{"compound": "KPdNpSe3", "space_group": "Cmcm", "method": "r²SCAN+rVV10", "mean atoms-in-molecules (AIM) basin volume for K [Å^3]": 20.8, "mean atoms-in-molecules (AIM) basin volume for Pd [Å^3]": 20.1, "mean atoms-in-molecules (AIM) basin volume for Np [Å^3]": 19.7, "mean atoms-in-molecules (AIM) basin volume for Se [Å^3]": 31.4}
{"compound": "MnRh4In3", "space_group": "P4/mmm", "method": "r2SCAN meta-GGA", "electric field gradient Vzz at Mn [×10²¹ V/m²]": -0.24, "electric field gradient asymmetry η at the manganese nucleus": 0.00, "magnitude of CQ(Mn) [MHz]": 1.91, "max. NQR freq. (Mn) [MHz]": 0.572, "electric field gradient Vzz at Rh [×10²¹ V/m²]": -0.68, "electric field gradient asymmetry η at the rhodium nucleus": 0.63}
{"compound": "cubic Cs₂KRuF₆", "space_group": "Fm3̄m", "method": "r2SCAN meta-GGA", "E_VBM − E_VBM(opposite spin) [eV]": 0.37, "opposite-spin conduction band edge above the CBM [eV]": 1.58}
{"compound": "triclinic C₁₂H₁₆Br₂CuN₂O₃", "space_group": "P1̄", "method": "r²SCAN+rVV10", "theoretical bandgap [eV]": 1.53}
{"compound": "orthorhombic Sc₆CuGa₅", "space_group": "Cmmm", "method": "r2SCAN meta-GGA", "spectral reflectance R(λ) at 450 nm [%]": 51, "spectral reflectance R(λ) at 550 nm [%]": 55, "spectral reflectance R(λ) at 633 nm [%]": 57, "spectral reflectance R(λ) at 650 nm [%]": 57}
{"compound": "orthorhombic IrBi₂", "space_group": "Pnnm", "method": "r²SCAN+rVV10", "total DOS at the Fermi energy calculated with SOC [per eV per atom]": 0.35}
{"compound": "Sr6Sb2O11", "space_group": "P1", "method": "r2SCAN meta-GGA", "electron density-of-states effective mass [m0]": 0.48, "effective conduction band density of states (300 K) [per cm³]": 8.4e+18, "gap to the next-higher conduction band [eV]": 0.16, "hole mass [m0]": 4.8, "valence band DOS mass [m0]": 6.3, "VB effective density of states at 300 K [per cm³]": 3.9e+20}
{"compound": "monoclinic Tl₂Ce₂US₆", "space_group": "C2/m", "method": "r²SCAN+rVV10", "conduction-band effective mass [m0]": 39.00}
{"compound": "ZrRu4Sn3", "space_group": "I4/mmm", "method": "r2SCAN meta-GGA", "interband imaginary permittivity ε″ at 3 eV": 18, "interband imaginary permittivity ε″ at 5 eV": 12}
{"compound": "orthorhombic HoPt₂Si", "space_group": "Pnma", "method": "r2SCAN meta-GGA", "mean atoms-in-molecules (AIM) basin volume for Ho [Å^3]": 14.5, "mean atoms-in-molecules (AIM) basin volume for Pt [Å^3]": 21.4, "mean atoms-in-molecules (AIM) basin volume for Si [Å^3]": 11.5}
{"compound": "monoclinic Ni(C₂H₈N₂)(C₂O₄)", "space_group": "C2/m", "method": "r²SCAN+rVV10", "C46 [GPa]": 4.7}
{"compound": "monoclinic Cs₃La₂DySe₆", "space_group": "C2/m", "method": "r²SCAN+rVV10", "electron density-of-states effective mass [m0]": 1.3, "effective conduction band density of states (300 K) [per cm³]": 3.6e+19, "gap to the next-higher conduction band [eV]": 0.31, "hole mass [m0]": 1.0, "valence band DOS mass [m0]": 1.9, "VB effective density of states at 300 K [per cm³]": 6.7e+19}
{"compound": "Co3GaAl2", "space_group": "P4/mmm", "method": "r2SCAN meta-GGA", "modulus of rigidity [GPa]": 124, "modulus of elasticity [GPa]": 301, "ν": 0.22, "ρ [g/cm³]": 7.24, "K [GPa]": 176, "universal anisotropy index A^U": 0.25}
{"compound": "orthorhombic Sc₃ZnC₄", "space_group": "Immm", "method": "r2SCAN meta-GGA", "spectral reflectance R(λ) at 450 nm [%]": 36, "spectral reflectance R(λ) at 550 nm [%]": 42, "spectral reflectance R(λ) at 633 nm [%]": 40, "spectral reflectance R(λ) at 650 nm [%]": 40}
{"compound": "orthorhombic Hf₂TiFe", "space_group": "Imm2", "method": "r2SCAN meta-GGA", "electric field gradient Vzz at Ti [×10²¹ V/m²]": 3.31, "electric field gradient asymmetry η at the titanium nucleus": 0.28, "magnitude of CQ(Ti) [MHz]": 19.8, "max. NQR freq. (Ti) [MHz]": 4.20, "electric field gradient Vzz at Fe [×10²¹ V/m²]": 1.85, "electric field gradient asymmetry η at the iron nucleus": 0.49}
{"compound": "tetragonal Ba₂SrCaPd", "space_group": "P4/mmm", "method": "r2SCAN meta-GGA", "occupation n_5p per Ba atom": 6.0, "Ba 5p-band center vs. EF (occupied states) [eV]": -14.19, "occupation n_4d per Pd atom": 9.7, "Pd 4d-band center vs. EF (occupied states) [eV]": -2.89}
{"compound": "orthorhombic Cs₂ZnS₂", "space_group": "Ibam", "method": "r²SCAN+rVV10", "electron density-of-states effective mass [m0]": 0.29, "effective conduction band density of states (300 K) [per cm³]": 4e+18, "gap to the next-higher conduction band [eV]": 0.83, "hole mass [m0]": 2.9, "valence band DOS mass [m0]": 6.3, "VB effective density of states at 300 K [per cm³]": 3.9e+20}
{"compound": "monoclinic Ca₃(SeO₃)₂I₂", "space_group": "C2/c", "method": "r2SCAN meta-GGA", "theoretical minimum direct band gap with spin-orbit coupling [eV]": 3.99}
{"compound": "monoclinic Mn₂TaTe₆", "space_group": "C2/m", "method": "r²SCAN+rVV10", "density of states at the Fermi energy [per eV per atom]": 0.39}
{"compound": "rhombohedral CeCo₁₂B₆", "space_group": "R3̄m", "method": "r2SCAN meta-GGA", "C11 [GPa]": 387, "C12 [GPa]": 151, "C13 [GPa]": 129, "C33 [GPa]": 401, "C44 [GPa]": 133, "C14 [GPa]": -19.7}
{"compound": "triclinic Mg₂(Se₂O₅)(SeO₃)", "space_group": "P1̄", "method": "HSE06 hybrid DFT", "theoretical bandgap [eV]": 5.23}
{"compound": "tetragonal Ni₄Ir₃", "space_group": "I4/mmm", "system": "193Ir Mössbauer spectroscopy", "method": "r2SCAN meta-GGA", "average isomer shift relative to Ir metal [mm/s]": 0.46}
{"compound": "hexagonal Y₃CuGa₃Ge₂", "space_group": "P6̄2m", "method": "r2SCAN meta-GGA", "heat of formation [eV atom⁻¹]": -0.71}
{"compound": "orthorhombic HfRhP", "space_group": "Pnma", "method": "r2SCAN meta-GGA", "C11 [GPa]": 311, "C12 [GPa]": 175, "C13 [GPa]": 143, "C22 [GPa]": 336, "C23 [GPa]": 154, "C33 [GPa]": 389}